Simulation summary

Formula  Symmetry  System  Method  Result
Cd1 Cu2 O4 Sn1  I4mm, #107  at 10 GPa  r2SCAN+D3(BJ)  volume change -9.195 %
Fe3In2  R-3m  -  PET-OMat-S (machine-learned potential)  formation energy 0.11 eV atom⁻¹